Calculated properties

1. rhombohedral Ag2CaLi2P2(10-11) slab (R-3m, no. 166), 3.6 Å thick: r2SCAN+D4+SOC (remark: doubtful: the gap is so narrow that the bands may be crossed or inverted) calculated band gap 0.09 eV
2. trigonal Na2O2Sr(11-20) slab (P-3m1, no. 164), 5.6 Å thick: DFT-HSE06 calculated band gap 2.61 eV
3. InSn2Se4 (I-42d), (110) surface, 7.0 Å film: DFT-HSE06 calculated band gap 0.00 eV
4. triclinic B2S6SnSr (P-1, no. 2): BEEF-vdW calculated band gap 1.32 eV
5. trigonal Co4IrPt(11-20) slab (P-3m1, no. 164), 7.8 Å thick: DFT-HSE06 calculated band gap 0.00 eV
6. Mn3Co (I4/mmm), (100) surface, 3.5 Å film: DFT-PBEsol calculated band gap 0.00 eV
7. RbAlPH (P63mc), (11-20) surface, 7.9 Å film: HSE03 calculated band gap 2.34 eV
8. orthorhombic B3NbSc(001) slab (Cmcm, no. 63), 7.8 Å thick: DFT-HSE06 calculated band gap 0.00 eV